{"formula": "Hf2TiSnS8", "sg": "P3m1", "case": "neutral Sn-on-S antisite (site 8 of 8), 36-atom cell", "xc": "rVV10", "calculated E_gap (HOMO-LUMO) [eV]": 0.000}
{"formula": "monoclinic Cs3RbAu2P2", "sg": "Pm, #6", "xc": "HSE06", "calculated bandgap energy [eV]": 1.36}